First-principles data

| Compound | Case | Functional | Remark | Result |
|---|---|---|---|---|
| TiN(001)/m-ZrO2(010)/TiN(001) stack with 5.5 extra O atoms per nm² | O atom (bonded to 4 Zr at 2.13 to 2.34 Å; 4.5 Å into the monoclinic ZrO2(010) from the electrode's outer plane) in a stack | LAK ΔSCF on r²SCAN geometries | atoms' shifts narrowly missed their lab check; one small model of the interface; the shift's zero is unsure by a few tenths of an eV | O 1s XPS chemical shift referenced to the average binding energy of sites 3 to 5.5 Å from the metal in monoclinic ZrO2(010) 0.30 eV |
| monoclinic HfO2 | interstitial carbon, charge +2, atom: O with 1 C at 1.32 Å and 3 Hf at 2.25 to 2.49 Å, 1.3 Å from the defect | HSE06 ΔSCF on r²SCAN geometries | such values missed their lab check | O 1s XPS chemical shift vs. the equivalent site in the defect-free crystal 3.69 eV; ΔE_B(O 1s) relative to the perfect-crystal O site average 3.43 eV |
| non-crystalline HfO2 confined between the (001) faces of two TiN electrodes | O atom (bonded to 2 Hf at 1.91 to 2.03 Å with an angle of 126°; 4.3 Å into the amorphous HfO2 from the electrode's outer plane) in a stack | PBEsol ΔSCF on r²SCAN geometries | atoms' shifts narrowly missed their lab check; one small model of the interface; the stack has a lower, rebuilt form; the shift's zero is unsure by a few tenths of an eV | O 1s binding energy shift relative to the average in amorphous HfO2 at 3 to 5.5 Å from the metal -0.64 eV; initial-state contribution to the O 1s core-level shift relative to the mean line in the amorphous HfO2 at 3 to 5.5 Å from the metal -0.72 eV; ΔBE(O 1s) from final-state screening (vs. a-HfO2 average at 3–5.5 Å from the metal) 0.08 eV |
| clean Rh(111) | O atom (bonded to C; O-C 1.14 Å; one of 2 alike) of intact adsorbed dicobalt hexacarbonyl tert-butylacetylene, surface concentration Γ = 1.01 nm⁻² | RPBE ΔSCF on r²SCAN+rVV10 geometries | not checked against measurements; at best metastable, as a reacted form is lower | core-level O 1s binding-energy shift (relative to O bonded to C in gaseous CCTBA, after adding the adsorbate-free surface's work function) -1.78 eV |
| β-Ga2O3 | sulfur replacing oxygen adjacent to the oxygen self-interstitial, charge 0, on the O site with 3 Ga at 1.84 to 1.94 Å, atom: O with 1 S at 1.55 Å and 2 Ga at 1.97 Å, part of the defect | r²SCAN ΔSCF | such values missed their lab check | ΔE_B(O 1s) relative to the perfect-crystal O site average 0.67 eV; initial-state term of ΔE_B(O 1s) (reference: mean over O sites in the perfect lattice) 0.28 eV; core-hole screening component of the O 1s XPS chemical shift with respect to the mean over oxygen sites in the defect-free crystal 0.39 eV |
| low-cristobalite SiO2 (101) facet terminated by single silanols at 4.9/nm² | O atom (in C4H9Cl2HfO; bonded to C and Hf; accepting an H bond from O) of the adsorbed product of the step O-HfCl3* + tBuOH → O-HfCl2(OtBu)* + HCl (earlier: HfCl4 binds at O-H and loses Cl as HCl), surface concentration Γ = 0.61 nm⁻² | r²SCAN ΔSCF on r²SCAN+rVV10 geometries | not checked against measurements; the product may have lower forms | core-level O 1s binding-energy shift (relative to O bonded to H and C in gaseous tBuOH) -1.37 eV; initial-state part of the O 1s shift (relative to O bonded to H and C in gaseous tBuOH) 0.70 eV; final-state (screening) part of the O 1s shift (relative to O bonded to H and C in gaseous tBuOH) -2.07 eV |
| clean W(110) | O atom (bonded to 3 W of the surface) of the adsorbed product of the step MoO2Cl2 → MoOCl2* + O*, surface concentration Γ = 0.88 nm⁻² | r²SCAN ΔSCF on r²SCAN+rVV10 geometries | not checked against measurements; the product may have lower forms | O 1s XPS chemical shift referenced to O bonded to Mo in the free MoO2Cl2 molecule after addition of the adsorbate-free surface's work function -2.99 eV; O 1s binding-energy shift excluding final-state relaxation, relative to O bound to Mo in gaseous MoO2Cl2 and aligned to the vacuum level by adding the adsorbate-free work function -0.16 eV; electronic relaxation part of the work-function-corrected oxygen 1s XPS shift vs. O attached to Mo in MoO2Cl2 vapour (Φ of the adsorbate-free surface added) -2.83 eV |
| β-N4Si3 | oxygen replacing nitrogen adjacent to antisite silicon on the nitrogen sublattice, charge -2, on the N site with 3 Si at 1.73 to 1.74 Å, atom: O with 2 Si at 1.63 to 1.64 Å, part of the defect | PBEsol ΔSCF on r²SCAN geometries | such values missed their lab check | O 1s XPS chemical shift vs. O on the N site (q = +1) -4.23 eV |
| m-O2Zr | interstitial carbon, charge +4, atom: O with 1 C at 1.29 Å and 3 Zr at 2.28 to 2.39 Å, 1.3 Å from the defect | PBEsol ΔSCF on r²SCAN geometries | such values missed their lab check | O 1s XPS chemical shift vs. the equivalent site in the defect-free crystal 4.08 eV; ΔE_B(O 1s) relative to the perfect-crystal O site average 3.86 eV |
| 4H-CSi | interstitial oxygen adjacent to interstitial oxygen, 4H polytype, charge 0, on the C site with 4 Si at 1.88 to 1.90 Å, atom: O with 1 C at 1.40 Å and 1 Si at 1.74 Å, part of the defect | PBEsol ΔSCF on r²SCAN geometries | such values missed their lab check | O 1s XPS chemical shift vs. O on the C site (q = +2) -2.34 eV |
| model of the nitrided Si(001)–SiO2 interface | O atom (bonded to 2 Si at 1.63 to 1.64 Å with an angle of 142°; 3.2 Å from the defect's centre; 1.7 Å into the amorphous SiO2 from the interface) at a Si dangling bond (backed by three Si, a model of the Pb1 centre) (charge 0; spin moment 1 μB; 0.6 Å into the Si from the interface) in a stack | HSE06 ΔSCF | atoms' shifts narrowly missed their lab check; one small model of the interface; the mean of any spin-split line | O 1s core-electron binding energy shift (ΔCEBE), zeroed at the interior average of the amorphous SiO2 film without the defect -0.54 eV |
| HfSiO4 on (001)-oriented Si | O atom (bonded to 1 Si at 1.61 Å and 1 Hf at 1.98 Å with an angle of 148°; 5.4 Å into the amorphous HfSiO4 from the interface) in a stack | r²SCAN ΔSCF on HSE06 geometries | atoms' shifts narrowly missed their lab check; one small model of the interface | ΔBE(O 1s) vs. the amorphous HfSiO4 interior mean -0.55 eV |
| c-In2O3 | antimony replacing indium, charge +2, on the In site with 6 O at 2.18 Å, atom: O with 1 Sb at 2.01 Å and 3 In at 2.22 to 2.33 Å, 2.0 Å from the defect | r²SCAN ΔSCF | such values missed their lab check | O 1s core-level shift relative to the perfect crystal 1.38 eV; O 1s initial-state CLS vs. defect-free bulk 1.35 eV; ΔE_B(O 1s) due to final-state effects (vs. the pristine host) 0.03 eV |
| non-crystalline In–Ga–Zn oxide with [In]:[Ga]:[Zn] = 2:3:1 | O atom (neighbours Ga at 1.83 Å (which has 4 O), Ga at 1.86 Å (5 O), Zn at 2.24 Å (4 O)), melt-quench model no. 2, without defects | LAK ΔSCF on r²SCAN geometries | not checked against measurements; a learned potential made the glass | O 1s chemical shift in binding energy, referenced to the average of all O sites in the defect-free film -0.45 eV |
| bare C54-TiSi2(001) | O atom (bonded to H and C, and to Ti of the surface) of intact adsorbed hexafluoroacetylacetone (enol), coverage 0.64 per nm² | PBEsol ΔSCF on r²SCAN+rVV10 geometries | not checked against measurements; the thin slab distorts; the surface is metastable, as it has a lower form | core-level O 1s binding-energy shift (relative to O bonded to H and C in gaseous Hhfac, after adding the adsorbate-free surface's work function) -2.37 eV |
| amorphous Al2O3 on amorphous InGaZn4O7 | O atom (bonded to 3 Al at 1.81 to 2.02 Å; 4.3 Å from the defect's centre; 5.2 Å into the amorphous Al2O3 from the interface) at an O vacancy (charge +2; 5.1 Å into the amorphous Al2O3 from the interface) in a stack | PBEsol ΔSCF on HSE06 geometries | atoms' shifts narrowly missed their lab check; one small model of the interface; includes a wider rearrangement of the stack; includes this model's interface dipole | O 1s core-electron binding energy shift (ΔCEBE), zeroed at the interior average of the amorphous InGaZn4O7 film without the defect 1.19 eV; O 1s binding energy shift due to initial-state effects, relative to the line averaged over the interior of the amorphous InGaZn4O7 before the defect is introduced 0.02 eV; O 1s final-state shift, referenced to the mean peak position in the interior of the pristine amorphous InGaZn4O7 1.17 eV |
| non-crystalline In–Ga–Zn oxide with [In]:[Ga]:[Zn] = 1:3:2 | O atom (neighbours Ga at 1.87 Å (which has 4 O), Ga at 1.89 Å (4 O), Zn at 2.10 Å (4 O); 2.52 Å from the defect) at an O vacancy holding one H (charge -1; as H on metal; the missing O was bonded to 2 Ga and 1 Zn; nearest metals Zn at 1.2 Å, Ga at 1.8 Å, Ga at 2.2 Å, Zn at 3.1 Å and Zn at 3.6 Å) | LAK ΔSCF on r²SCAN geometries | not checked against measurements; a learned potential made the glass; metals trap two of the electrons, and in HSE06 such forms are almost never as stable as charge +1; includes a lasting rearrangement of the glass; without the cell's charged background, about 0.2 eV higher per unit of positive charge | O 1s chemical shift in binding energy, referenced to the average of all O sites in the defect-free film 0.19 eV |
| a-InGaZnO4 cooled at a rate of 3 × 10¹² K/s | O atom (of a hydroxyl; neighbours In at 2.19 Å (which has 6 O), In at 2.20 Å (5 O), In at 2.29 Å (5 O); H at 0.997 Å; 1.0 Å from the defect) at interstitial H (charge +1; as a hydroxyl; nearest metals In at 2.5 Å, In at 2.7 Å, In at 2.7 Å, Zn at 2.7 Å and Ga at 2.7 Å) | HSE06 ΔSCF on r²SCAN geometries | a learned potential made the glass; without the cell's charged background, about 0.2 eV higher per unit of positive charge | O 1s chemical shift in binding energy, referenced to the average of all O sites in the defect-free film 1.64 eV |
| bixbyite O3Y2 | oxygen self-interstitial, charge -2, atom: O with 4 Y at 2.22 Å and 6 O at 2.63 to 2.68 Å, part of the defect | r²SCAN ΔSCF | such values missed their lab check | O 1s core-level shift relative to the perfect crystal -1.46 eV; O 1s initial-state CLS vs. defect-free bulk -1.54 eV; ΔE_B(O 1s) due to final-state effects (vs. the pristine host) 0.08 eV |
| non-crystalline In–Ga–Zn oxide with [In]:[Ga]:[Zn] = 5:1:3 | O atom (neighbours Zn at 1.99 Å (which has 4 O), In at 2.18 Å (6 O), In at 2.20 Å (5 O), In at 2.20 Å (5 O); 2.79 Å from the defect) at an O vacancy holding one H (charge +1; as H on metal; the missing O was bonded to 3 In and 1 Zn; nearest metals Zn at 1.8 Å, In at 2.2 Å, In at 2.3 Å, In at 2.5 Å and In at 3.6 Å) | HSE06 ΔSCF on r²SCAN geometries | not checked against measurements; a learned potential made the glass; without the cell's charged background, about 0.2 eV higher per unit of positive charge | O 1s chemical shift in binding energy, referenced to the average of all O sites in the defect-free film -0.07 eV |
| SiO2 on (001)-oriented Si0.5Ge0.5 strained to match the silicon lattice | O atom (bonded to 2 Si at 1.61 to 1.67 Å with an angle of 134°; 3.0 Å from the defect's centre; 1.4 Å into the amorphous SiO2 from the interface) at a Si dangling bond (backed by two Si and one Ge, a centre of the Pb family) with B in place of the Si (charge -1; spin moment 1 μB; 1.1 Å into the Si0.5Ge0.5 from the interface) in a stack | PBEsol ΔSCF on HSE06 geometries | atoms' shifts narrowly missed their lab check; one small model of the interface; the alloy is an ordered stand-in; the mean of any spin-split line | defect-induced shift in the O 1s binding energy of the same atom -0.47 eV |
| a-Al2O3 on (-201)-oriented β-Ga2O3 | O atom (bonded to 3 Al at 1.74 to 1.93 Å; 2.8 Å from the defect's centre; 3.5 Å into the amorphous Al2O3 from the interface) at an O vacancy (charge 0; 5.4 Å into the amorphous Al2O3 from the interface) in a stack | PBEsol ΔSCF on HSE06 geometries | atoms' shifts narrowly missed their lab check; one small model of the interface; the glass has partly ordered | defect-induced shift in the O 1s binding energy of the same atom -0.25 eV; O 1s chemical shift due to initial-state effects, relative to the same atom in the defect-free system -0.07 eV; final-state relaxation contribution to the O 1s BE shift vs. the same atom with no defect -0.18 eV |
| monoclinic HfO2(001) on amorphous SiO2 | O atom (bonded to 1 H at 0.98 Å and 3 Hf at 2.13 to 2.55 Å; bonded to the added H; 3.1 Å into the monoclinic HfO2 from the interface) at an O vacancy with added 2 H (charge +4; 1.6 Å into the monoclinic HfO2 from the interface) in a stack | r²SCAN ΔSCF on HSE06 geometries | atoms' shifts narrowly missed their lab check; one small model of the interface; the passivant doesn't stay bonded at the defect | defect-induced shift in the O 1s binding energy of the same atom 3.39 eV |
| non-crystalline In–Ga–Zn oxide with [In]:[Ga]:[Zn] = 4:1:1 | O atom (neighbours In at 2.08 Å (which has 5 O), In at 2.16 Å (6 O), In at 2.17 Å (6 O), In at 2.50 Å (6 O)), melt-quench model no. 2, without defects | r²SCAN ΔSCF | not checked against measurements; a learned potential made the glass | O 1s chemical shift in binding energy, referenced to the average of all O sites in the defect-free film -0.32 eV |
| all-amorphous Al2O3-on-InGaZnO4 stack | O atom (bonded to 1 Ga at 1.91 Å, 2 Zn at 2.02 to 2.27 Å and 1 In at 2.25 Å; 2.4 Å from the defect's centre; 5.1 Å into the amorphous InGaZnO4 from the interface) at an O vacancy (charge 0; 6.4 Å into the amorphous InGaZnO4 from the interface) in a stack | HSE06 ΔSCF | atoms' shifts narrowly missed their lab check; one small model of the interface | defect-induced shift in the O 1s binding energy of the same atom 0.67 eV |
| a-GaZnO (Ga:Zn = 1:1) | O atom (neighbours Ga at 1.77 Å (which has 3 O), Ga at 1.80 Å (4 O); 2.88 Å from the defect) at an O vacancy holding two H (charge 0; as two H on metals; the missing O was bonded to 2 Ga and 2 Zn; nearest metals Ga at 1.9 Å, Zn at 2.3 Å, Zn at 2.7 Å, Zn at 3.0 Å and Ga at 3.0 Å) | r²SCAN ΔSCF | not checked against measurements; a learned potential made the glass | O 1s chemical shift in binding energy, referenced to the average of all O sites in the defect-free film -0.92 eV |
| all-amorphous Al2O3-on-SiO2 stack | O atom (bonded to 1 Si at 1.60 Å and 1 Al at 1.73 Å with an angle of 109°; 4.7 Å from the defect's centre; 0.5 Å into the amorphous Al2O3 from the interface) at an O vacancy (charge 0; 1.7 Å into the amorphous SiO2 from the interface) in a stack | HSE06 ΔSCF | atoms' shifts narrowly missed their lab check; one small model of the interface | defect-induced shift in the O 1s binding energy of the same atom 0.04 eV |
| interface model of orthorhombic Hf0.5Zr0.5O2(100) on a-SiO2 | O atom (bonded to 2 Hf at 2.09 to 2.10 Å and 1 Zr at 2.21 Å; 0.3 Å from the defect's centre; 5.5 Å into the orthorhombic Hf0.5Zr0.5O2 from the interface) at an O vacancy (charge +2; 5.7 Å into the orthorhombic Hf0.5Zr0.5O2 from the interface) in a stack | PBEsol ΔSCF on HSE06 geometries | atoms' shifts narrowly missed their lab check; one small model of the interface; the alloy is an ordered stand-in; atoms move off their sites; the defect has rebonded away from its first site | core-level O 1s binding-energy shift (relative to the mean line inside the orthorhombic Hf0.5Zr0.5O2 without the defect) 0.40 eV; initial-state part of the O 1s shift (relative to the mean line inside the orthorhombic Hf0.5Zr0.5O2 without the defect) 0.47 eV; final-state contribution to the O 1s core-level shift relative to the average line inside defect-free orthorhombic Hf0.5Zr0.5O2 -0.07 eV |
| non-crystalline In–Ga–Zn oxide with [In]:[Ga]:[Zn] = 3:2:1 | O atom (neighbours Ga at 1.91 Å (which has 4 O), In at 2.10 Å (6 O), In at 2.11 Å (5 O); 2.44 Å from the defect) at an O vacancy holding one H (charge -1; as H on metal; the missing O was bonded to 2 In and 2 Ga; nearest metals Ga at 2.0 Å, In at 2.1 Å, In at 2.2 Å, Ga at 2.2 Å and In at 3.5 Å) | r²SCAN ΔSCF | not checked against measurements; a learned potential made the glass; metals trap two of the electrons, and in HSE06 such forms are almost never as stable as charge +1; without the cell's charged background, about 0.2 eV higher per unit of positive charge | O 1s chemical shift in binding energy, referenced to the average of all O sites in the defect-free film -0.66 eV |
| non-crystalline In–Ga–Zn oxide with [In]:[Ga]:[Zn] = 10:1:1 | O atom (neighbours In at 2.07 Å (which has 5 O), In at 2.15 Å (6 O), In at 2.19 Å (6 O)), melt-quench model no. 2, without defects | HSE06 ΔSCF on r²SCAN geometries | not checked against measurements; a learned potential made the glass | O 1s chemical shift in binding energy, referenced to the average of all O sites in the defect-free film -0.51 eV |
| non-crystalline In–Ga–Zn oxide with [In]:[Ga]:[Zn] = 3:1:2 | O atom (neighbours Ga at 1.86 Å (which has 5 O), Zn at 1.94 Å (4 O), Ga at 2.00 Å (5 O), Zn at 2.08 Å (4 O)), melt-quench model no. 2, without defects | HSE06 ΔSCF on r²SCAN geometries | not checked against measurements; a learned potential made the glass | O 1s chemical shift in binding energy, referenced to the average of all O sites in the defect-free film 0.66 eV |
| non-crystalline In–Ga–Zn oxide with [In]:[Ga]:[Zn] = 2:1:3 | O atom (neighbours Ga at 1.90 Å (which has 5 O), In at 2.04 Å (5 O), In at 2.15 Å (6 O), Zn at 2.36 Å (4 O); 2.34 Å from the defect) at interstitial H (charge -1; as H on metal; nearest metals Zn at 1.6 Å, Zn at 1.7 Å, In at 2.9 Å, In at 3.1 Å and Zn at 3.3 Å) | r²SCAN ΔSCF | not checked against measurements; a learned potential made the glass; usually not the lowest form at this charge; without the cell's charged background, about 0.2 eV higher per unit of positive charge | O 1s chemical shift in binding energy, referenced to the average of all O sites in the defect-free film -0.11 eV |